Calculated properties

At the r2SCAN level, AuCuV (#40) (remark: doubtful: it includes the strain energy of another functional's geometry) shows an alloy formation enthalpy from the Cmcm parent compounds VAu2 and VCu2 of 33.61 meV per atom.